Mg2Ag2In [R3m], wavelength: 300, thickness: 10 by PBEsol, for the best-conducting or the mean polarisation → energy of the first plasmon for the polarisation of highest conductivity or averaged over polarisations 10.82 eV
LiAgBr2 [R-3m] by DFT-r2SCAN → cell volume per atom 22.7 Å^3/atom
hexagonal ScNb₃WSe₈ [No. 194] by DFT-r2SCAN → magnetic moment per atom 0.00 Bohr magnetons per atom
orthorhombic Cs₂SnSb₂ [No. 72] by DFT-HSE06 → calculated VBM–CBM gap 1.21 eV
orthorhombic Ge₃As₂S₃ [No. 31] by r²SCAN+rVV10 (remark: or more) → maximum eigenvalue of the hole effective-mass tensor 50 m0
monoclinic HgZnCr₂O₈ [No. 12] by G0W0 with spin-orbit coupling → calculated VBM–CBM gap 3.28 eV
cubic Mg₂RhH₇ [No. 225] by DFT-r2SCAN → crystal density 3.64 g/cm3, crystal binding energy relative to isolated atoms 2.69 eV per atom
cubic ScZr₃Cd₄ [No. 229] by r²SCAN, from the Fermi surface → average unscreened plasma frequency 2.76 eV